Simulation summary

Ba2Au2Sn in Immm was studied in GGA-PBEsol (remark: without LO-TO splitting), where its highest zone-center phonon equals 108 cm-1.
Within PET-OMat-S+D3(BJ) (machine-learned potential), a neutral sulfur antisite on the phosphorus site in a sheet of CaPS3 (40-atom supercell, elemental reference states) is found to have a formation energy of 2.65 eV.
An isolated sheet of Ni5AsTe2 in I4/mmm (1 layer thick) was studied in rev-vdW-DF2, where its work function equals 4.29 eV.
Within HSE06 hybrid DFT, a La2YNi2B2N3(100) slab in I4/mmm (5.5 Å thick film) (remark: doubtful) is found to have a density of states within about 0.2 eV of the Fermi level of 0.323 states/eV per atom.